When actinium gallium sulfide (Ac<sub>2</sub>Ga<sub>2</sub>S) (#166) is calculated with r²SCAN+rVV10, the mean ε2 over 800–2500 nm (interband only, no Drude term) is 14.